Computed values

Y4ZnGa3 (100) surface [Imm2, No. 44], 7.9 Å slab by BEEF-vdW -> density of electronic states g(E) within roughly 0.2 eV on either side of the Fermi level 0.896 states/eV per atom
In2Au2Sn (010) surface [P21/m, No. 11], 9.4 Å slab by BEEF-vdW (remark: doubtful) -> density of electronic states g(E) within roughly 0.2 eV on either side of the Fermi level 0.474 states/eV per atom
HfZrNb2Si2 [I4mm, No. 107] by PBEsol -> density of electronic states g(E) within roughly 0.2 eV on either side of the Fermi level 0.459 states/eV per atom, arithmetic mean of the Voigt and Reuss shear moduli 63.60 GPa, modulus of elasticity (Hill average) 169.0 GPa, elastic constant C11 207.3 GPa, elastic constant C12 186.7 GPa, elastic constant C13 87.61 GPa
Cu5Al [P-62m, No. 189] by vdW-DF3-opt2 -> density of electronic states g(E) within roughly 0.2 eV on either side of the Fermi level 0.284 states/eV per atom